Computed values

| compound | system | method | remark | E(TS) − E(adsorbed reactants) [eV] | barrier height relative to the separated reactants [eV] | reverse barrier [eV] | overall forward barrier (maximum energy rise between any two states in reaction order) [eV] |
|---|---|---|---|---|---|---|---|
| dehydroxylated α-quartz SiO2(0001) with siloxane bridges | etch step (*O)2SiF2 + HCl(g) → (*O)SiClF2 + *OH (HCl breaking the Si-O back bond; once the site has reacted with 2 HF), 1.44 nm² supercell | HSE06-D3(BJ)//r²SCAN+rVV10 | r2SCAN+rVV10 missed its lab check on barriers | 1.28 | 1.04 | 0.81 | 1.28 |